- TaPtCu4 [F-43m]: EAM (force field) Voigt–Reuss–Hill shear modulus 66.39 GPa, VRH Young's modulus 177.7 GPa, elastic modulus C$_{11}$ 256.1 GPa, elastic modulus C$_{12}$ 146.8 GPa, elastic modulus C$_{44}$ 75.65 GPa, Poisson's ratio (Voigt–Reuss–Hill average) 0.338
- Sc3As2S [C2/c]: PET-OMat-S (machine-learned potential) Voigt–Reuss–Hill shear modulus 55.68 GPa, VRH Young's modulus 137.7 GPa, largest normal-mode wavenumber at the simulation cell's Brillouin-zone center 266.2 cm-1, Poisson's ratio (Voigt–Reuss–Hill average) 0.237, polycrystalline longitudinal sound velocity 6.029 km/s, polycrystalline shear wave velocity 3.541 km/s
- Mn$_2$ReTa$_4$W [Pmm2]: MACE-MPA-0 (machine-learned potential) Voigt–Reuss–Hill shear modulus 126.7 GPa, VRH Young's modulus 333.4 GPa, largest normal-mode wavenumber at the simulation cell's Brillouin-zone center 269.1 cm-1, enthalpy of mixing ΔH$_{mix}$ from the Pmma end members Ta$_2$WMn and Ta$_2$ReMn -7.156 meV atom⁻¹, Poisson's ratio (Voigt–Reuss–Hill average) 0.316, polycrystalline longitudinal sound velocity 5.439 km/s
- Fe$_8$GeSi$_3$Zr$_2$ [Amm2]: MACE-MPA-0 (machine-learned potential) Voigt–Reuss–Hill shear modulus 73.72 GPa, VRH Young's modulus 192.3 GPa, largest normal-mode wavenumber at the simulation cell's Brillouin-zone center 366.7 cm-1, enthalpy of mixing ΔH$_{mix}$ from the P42/mnm end members ZrFe$_4$Si$_2$ and ZrFe$_4$Ge$_2$ 2.336 meV atom⁻¹, Poisson's ratio (Voigt–Reuss–Hill average) 0.304, polycrystalline longitudinal sound velocity 6.034 km/s
- Al$_6$Nb$_3$Pt$_6$Ti [Pmm2]: PET-OMAD-S (machine-learned potential) Voigt–Reuss–Hill shear modulus 79.68 GPa, VRH Young's modulus 207.1 GPa, largest normal-mode wavenumber at the simulation cell's Brillouin-zone center 369.9 cm-1, enthalpy of mixing ΔH$_{mix}$ from the Pmmn end members Nb$_2$Al$_3$Pt$_3$ and Ti$_2$Al$_3$Pt$_3$ -8.128 meV atom⁻¹, Poisson's ratio (Voigt–Reuss–Hill average) 0.299, polycrystalline longitudinal sound velocity 4.984 km/s
- Al$_8$As$_4$GaInSb$_6$ [Pm]: PET-MAD-S 1.6 (machine-learned potential) Voigt–Reuss–Hill shear modulus 30.14 GPa, VRH Young's modulus 76.49 GPa, largest normal-mode wavenumber at the simulation cell's Brillouin-zone center 359.0 cm-1, Poisson's ratio (Voigt–Reuss–Hill average) 0.269, theoretical Vickers hardness (H$_v$, empirical model) 4.552 GPa, polycrystalline longitudinal sound velocity 4.674 km/s
- H$_2$KNa [P4/mmm]: CHGNet 0.3.0 (machine-learned potential) Voigt–Reuss–Hill shear modulus 6.95 GPa, VRH Young's modulus 18.22 GPa, enthalpy of mixing ΔH$_{mix}$ from the Fm$\bar{3}$m end members KH and NaH 37.69 meV atom⁻¹, Poisson's ratio (Voigt–Reuss–Hill average) 0.311, polycrystalline longitudinal sound velocity 4.246 km/s, polycrystalline shear wave velocity 2.225 km/s
- Ag3AuIn4O8 [R-3m]: SevenNet-l3i5+D3(BJ) (machine-learned potential) Voigt–Reuss–Hill shear modulus 29.07 GPa, VRH Young's modulus 80.69 GPa, elastic modulus C$_{11}$ 159.1 GPa, elastic modulus C$_{12}$ 77.06 GPa, elastic modulus C$_{13}$ 90.76 GPa, elastic modulus C$_{33}$ 287.6 GPa
- Ti4AgAl5 [P4/mmm]: EAM (force field) Voigt–Reuss–Hill shear modulus 22.34 GPa, VRH Young's modulus 60.74 GPa, elastic modulus C$_{11}$ 135.9 GPa, elastic modulus C$_{12}$ 45.59 GPa, elastic modulus C$_{13}$ 58.65 GPa, elastic modulus C$_{33}$ 75.09 GPa
- In$_2$N$_4$ScY [P2$_1$/m]: SevenNet-l3i5 (machine-learned potential) Voigt–Reuss–Hill shear modulus 85.11 GPa, VRH Young's modulus 217.2 GPa, Poisson's ratio (Voigt–Reuss–Hill average) 0.276, polycrystalline longitudinal sound velocity 6.437 km/s, polycrystalline shear wave velocity 3.583 km/s, Debye temperature (elastic) 503.5 K
- BGa$_2$InP$_4$ [Pm]: DFT-r2SCAN Voigt–Reuss–Hill shear modulus 59.18 GPa, VRH Young's modulus 146.2 GPa, enthalpy of mixing ΔH$_{mix}$ from the Pmm2 end members Ga$_3$BP$_4$ and In$_3$BP$_4$ 26.33 meV atom⁻¹, Poisson's ratio (Voigt–Reuss–Hill average) 0.235, theoretical Vickers hardness (H$_v$, empirical model) 8.936 GPa, polycrystalline longitudinal sound velocity 6.351 km/s
- Au$_5$CuSn$_6$ [P$\bar{3}$1m]: MACE-MPA-0 (machine-learned potential) Voigt–Reuss–Hill shear modulus 16.31 GPa, VRH Young's modulus 45.55 GPa, elastic modulus C$_{11}$ 90.88 GPa, elastic modulus C$_{12}$ 70.48 GPa, elastic modulus C$_{13}$ 53.66 GPa, elastic modulus C$_{33}$ 126.1 GPa